DFT results

compound & symmetry & case & method & remark & formation energy [eV] \\
\hline
MgPb3Sn2Te6 & P-1 & neutral Te vacancy (next to 2 Mg, 3 Pb and 1 Sn), 36-atom cell, from the pure elements & AM05 & doubtful: it includes the strain energy of another functional's geometry & 2.28 \\